Calculations on the point defect Ta(i) in ordered Ga0.75Al0.25P in P-43m (ordered alloy, chemical potentials referenced to the elemental phases) with rev-vdW-DF2 with HSE06 band edges (remark: a lower state may be missing; not checked against measurements) yield a defect formation enthalpy with the Fermi energy at midgap of 4.08 eV and a thermodynamically stable charge state at E_F = E_VBM + E_g/2 of 1 e.
With HSE, we obtain for the point defect Gd(Cd) in wurtzite CdS (μ_i = μ_i(pure element) for every species) (remark: the guest's 4f shell is frozen; not checked against measurements) a defect formation enthalpy with the Fermi energy at midgap of -3.30 eV, a thermodynamically stable charge state at E_F = E_VBM + E_g/2 of 1 e and a defect formation energy of the +1 charge state for E_F at the valence band edge of -4.41 eV.
Calculations on the point defect Hf(Bi) in rhombohedral Bi2Se3 in R-3m (μ_i = μ_i(pure element) for every species) with rev-vdW-DF2 with HSE06 band edges (remark: not checked against measurements) yield a defect formation enthalpy with the Fermi energy at midgap of -2.68 eV and a thermodynamically stable charge state at E_F = E_VBM + E_g/2 of 1 e.
Calculations on the point defect Sr(Pb) in rock salt PbSe in Fm-3m (μ_i = μ_i(pure element) for every species) with rev-vdW-DF2 with HSE06 band edges (remark: not checked against measurements) yield a defect formation enthalpy with the Fermi energy at midgap of -3.07 eV and a thermodynamically stable charge state at E_F = E_VBM + E_g/2 of 0.00 e.
Calculations on the point defect Fe(Al) in YAG (Y3Al5O12) (Wyckoff position 24d, 4-fold coordinated by O, mean distance 1.77 Å, chemical potentials at the lowest formation energy: Δμ(Fe) = 0 eV, Δμ(Al) = -4.1 eV (referenced to the elements)) with r2SCAN with HSE06 band edges (remark: not checked against measurements) yield a defect formation enthalpy with the Fermi energy at midgap of 0.22 eV.
Calculations on interstitial Ar in tetragonal BaTiO3 in P4mm (with the pure elements as reservoirs) with r2SCAN with HSE06 band edges (remark: the perfect host is probably unstable at 0 K; a lower state may be missing; the guest may have taken a host atom's site; not checked against measurements) yield a defect formation enthalpy with the Fermi energy at midgap of 6.66 eV and a thermodynamically stable charge state at E_F = E_VBM + E_g/2 of 2 e.
With r2SCAN with HSE06 band edges, we obtain for the point defect Er(Si) in ZrSiO4 in I41/amd (μ_i = μ_i(pure element) for every species) (remark: not converged with the cell's size; the guest's 4f shell is frozen; not checked against measurements) a defect formation enthalpy with the Fermi energy at midgap of 2.95 eV and a thermodynamically stable charge state at E_F = E_VBM + E_g/2 of -1 e.
Calculations on the point defect Sn(In) in ordered In0.5Al0.5P in P-4m2 (μ_i = μ_i(pure element) for every species) with r2SCAN with HSE06 band edges (remark: not checked against measurements) yield a defect formation enthalpy with the Fermi energy at midgap of 0.79 eV and a thermodynamically stable charge state at E_F = E_VBM + E_g/2 of 1 e.
Calculations on the point defect Au(Al) in ordered AlSb0.125As0.875 in F-43m (ordered alloy, 16e, first shell of 3 As and 1 Sb at 2.49 Å on average, atoms exchanged with elemental reservoirs) with r2SCAN with HSE06 band edges (remark: not checked against measurements) yield a defect formation enthalpy with the Fermi energy at midgap of 2.42 eV and a thermodynamically stable charge state at E_F = E_VBM + E_g/2 of -1 e.
With rev-vdW-DF2 with HSE06 band edges, we obtain for the point defect Li(B) in BN in F-43m (μ_i = μ_i(pure element) for every species) (remark: not checked against measurements) a defect formation enthalpy with the Fermi energy at midgap of 4.39 eV and a thermodynamically stable charge state at E_F = E_VBM + E_g/2 of -2 e.
With r2SCAN with HSE06 band edges, we obtain for the point defect Pt(Be) in wurtzite BeO (μ_i = μ_i(pure element) for every species) (remark: not converged with the cell's size; not checked against measurements) a defect formation enthalpy with the Fermi energy at midgap of 11.09 eV and a thermodynamically stable charge state at E_F = E_VBM + E_g/2 of -1 e.
Calculations on the point defect Ni(i) in ordered Mg0.5Zn0.5Se in P-4m2 (ordered alloy, chemical potentials referenced to the elemental phases) with HSE (remark: a lower state may be missing; a hybrid suits this metal reservoir poorly; not checked against measurements) yield a defect formation enthalpy with the Fermi energy at midgap of 0.79 eV, a thermodynamically stable charge state at E_F = E_VBM + E_g/2 of 1 e, a defect formation energy of the +2 charge state for E_F at the valence band edge of -1.10 eV, a defect formation energy of the +1 charge state for E_F at the valence band edge of -0.69 eV and a defect formation energy of the 0 charge state for E_F at the valence band edge of 1.67 eV.
Calculations on Ru on Zn's site in MgZnO2 in Pmc21 (an ordered alloy, with the pure elements as reservoirs) with rev-vdW-DF2 with HSE06 band edges (remark: not checked against measurements) yield a defect formation enthalpy with the Fermi energy at midgap of 3.53 eV and a thermodynamically stable charge state at E_F = E_VBM + E_g/2 of 2 e.
With HSE, we obtain for the point defect Sr(Dy) in bixbyite Dy2O3 (substitutional 8a site bonded to 6 O, mean bond length at the site 2.28 Å, atoms exchanged with the pure elemental phases) (remark: the guest's 4f shell is frozen; not checked against measurements) a defect formation enthalpy with the Fermi energy at midgap of 3.08 eV, a thermodynamically stable charge state at E_F = E_VBM + E_g/2 of -1 e, a defect formation energy of the +1 charge state for E_F at the valence band edge of 4.26 eV and a defect formation energy of the -1 charge state for E_F at the valence band edge of 5.81 eV.
Calculations on Au on In's site in zinc-blende InSb in F-43m (with the pure elements as reservoirs) with r2SCAN+rVV10 with HSE06 band edges (remark: an unsure finite-size correction; not checked against measurements) yield a defect formation enthalpy with the Fermi energy at midgap of 1.72 eV and a thermodynamically stable charge state at E_F = E_VBM + E_g/2 of -1 e.
Calculations on the point defect N(i) in Zn2SnO4 in P4122 (μ_i = μ_i(pure element) for every species) with r2SCAN with HSE06 band edges (remark: a lower state may be missing; not checked against measurements) yield a defect formation enthalpy with the Fermi energy at midgap of 3.76 eV and a thermodynamically stable charge state at E_F = E_VBM + E_g/2 of 1 e.